Calculated properties

Crystal & Symmetry & System & Functional & Remark & Result \\
\hline
YSc2AlN4 & I4/mmm, tetragonal & - & DFT-r2SCAN & - & volume 11.6 Å³/atom \\
TaNbC2 & P-6m2, hexagonal & +2.25% biaxial strain in the (10-10) plane & AM05 & doubtful: it includes the strain energy of another functional's geometry & E_strained − E_unstrained 19.24 meV atom⁻¹ \\
In2Ga2P3As & R3m, rhombohedral & -1.5% uniaxial strain along [0001] & optB88-vdW & - & calculated minimum direct band gap 0.318 eV \\
ScGaO3 & R32 & -1.2% biaxial strain in the (0001) plane & DFT-PBE & - & out-of-plane strain normal to (0001) 1.030 % \\